| formula | system | functional | remark | mean energy of the third-lowest majority-spin Mo d level in the conduction band (above the valence band edge) [eV] | bottom of the third-lowest majority-spin Mo d level in the conduction band (above the valence band edge) [eV] | top of the third-lowest majority-spin Mo d level in the conduction band (above the valence band edge) [eV] | filling of the third-lowest majority-spin Mo d level in the conduction band [%] | share on Mo of the third-lowest majority-spin Mo d level in the conduction band [%] |
|---|---|---|---|---|---|---|---|---|
| ZnO:Mo (P63mc, [Mo] = 2.6×10²¹ cm⁻³, 6.25% of Zn sites) | periodic array of neutral dopants, undoped r2SCAN lattice, site symmetry m, no SOC | r2SCAN meta-GGA | not checked against measurements; another form is close in energy, and other methods may prefer it | 3.77 | 3.30 | 5.10 | 0.0 | 53 |